Simulation summary

reconstructed amorphous HfO2 with F, recoil ejection of HfF from the surface, E_kick = 26.12 eV away from the surface along its normal, on HfF as a whole incl. bridging ligands, single run, 4 Hf-O, 2 Hf-F and 1 F-Hf anchoring bonds, Hf 3.49 Å below the topmost atom, 1.19 nm² cell, 0 K; r2SCAN molecular dynamics (remark: a learned potential made the glass); potential energy gain after 97.76 fs: 10.21 eV; potential energy gain after 117.91 fs: 11.84 eV; potential energy gain after 138.57 fs: 12.39 eV; potential energy gain after 159.58 fs: 13.53 eV; potential energy gain after 180.8 fs: 14.87 eV; potential energy gain after 204.5 fs: 16.49 eV
initially clean Mo(110) with 7.2 F atoms added per nm², recoil ejection of F from the surface, individual trajectory of fluorine recoiling perpendicularly outward from the very top of the slab, initial kinetic energy 5.733 eV, 3 F–Mo bonds to the surface, 0 K, 0.84 nm² cell; r2SCAN molecular dynamics (remark: may be off, as the trajectory didn't conserve energy well; the fragment may still share charge with the slab where its flight was stopped); potential energy gain after 7.24 fs: 0.87 eV; potential energy gain after 15.45 fs: 2.22 eV; potential energy gain after 23.52 fs: 3.17 eV; potential energy gain after 35.17 fs: 3.90 eV
bare Si(111), with adatoms and rest atoms (2×2), one impact of a neutral 25 eV Ar atom, incident along the normal, on a line that passes 1.28 Å from Si 1.3 Å below the top and 1.35 Å from Si 1.8 Å below the top, slab at 0 K, depths below the host's highest atom, negative above it; r2SCAN molecular dynamics (remark: one trajectory, not a mean); potential energy gain after 1.2 fs: -0.02 eV; potential energy gain after 7.1 fs: 0.10 eV; potential energy gain after 13 fs: 0.79 eV; potential energy gain after 19.2 fs: 3.21 eV; potential energy gain after 25.9 fs: 8.82 eV; potential energy gain after 27.4 fs: 9.82 eV
single-layer MoS2 in which S has been replaced by Cl at a density of 2.9 per square nanometre, recoil ejection of MoCl from the surface, E_kick = 14.76 eV away from the surface along its normal, on MoCl as a whole incl. bridging ligands, single run, 4 Mo-S, 1 Mo-Cl and 2 Cl-Mo anchoring bonds, Mo 1.90 Å below the topmost atom, 1.40 nm² cell, 0 K; r2SCAN molecular dynamics; potential energy gain after 12.87 fs: 2.65 eV; potential energy gain after 25.24 fs: 4.69 eV; potential energy gain after 40.58 fs: 5.21 eV; potential energy gain after 60.83 fs: 6.54 eV; potential energy gain after 78.66 fs: 6.92 eV; potential energy gain after 100.09 fs: 7.31 eV
Cu(111) loaded with 9.1 Cl per nm², starting from the bare surface, one impact of a neutral 35 eV Ar atom, polar angle 0°, aim offset 0.1 Å from the middle of the largest open gap between the top atoms, incoming line 0.09 Å from Cu (0.5 Å below top) and 1.39 Å from Cu (2.5 Å below top), 0 K substrate, depths below the host's highest atom, negative above it; r2SCAN molecular dynamics (remark: one trajectory, not a mean); potential energy gain after 1 fs: -0.06 eV; potential energy gain after 6 fs: -0.03 eV; potential energy gain after 11 fs: 0.17 eV; potential energy gain after 16 fs: 1.18 eV; potential energy gain after 21.4 fs: 13.12 eV; potential energy gain after 23.9 fs: 22.89 eV
9.7 nm⁻² geminal-silanol α-quartz SiO2(0001) modified by 4.2 nm⁻² HCl, recoil ejection of HCl from the surface, single trajectory, 0.381 eV kick to the whole HCl along the outward normal, not covalently bound, H 0.93 Å below the topmost atom, 1.44 nm² surface cell at 0 K; r2SCAN molecular dynamics (remark: may be off, as the trajectory didn't conserve energy well); potential energy gain after 314.8 fs: 0.18 eV; potential energy gain after 383.8 fs: 0.23 eV
self-standing graphene sheet, one impact of a neutral 50 eV Ar atom, θ_i = 0° from the normal, aim point 0.1 Å off the center of the widest top-layer gap, impact parameter b = 1.32 Å (top C) and 1.36 Å (top C), T_slab = 0 K, depth = 0 at the topmost host atom, positive downward; r2SCAN molecular dynamics (remark: one trajectory, not a mean); potential energy gain after 219.6 fs: 19.64 eV
fluorinated bixbyite In2O3(111), with 3.4 bridging F per nm², recoil ejection of O from the surface, kick along the outward normal to the O atom, which has 4 O-In bonds to the surface and lies 1.83 Å below the highest atom, 1.78 nm² cell at 0 K, one trajectory after a recoil of 8.18 eV; r2SCAN molecular dynamics; potential energy gain after 62.97 fs: 6.37 eV; potential energy gain after 79.06 fs: 6.54 eV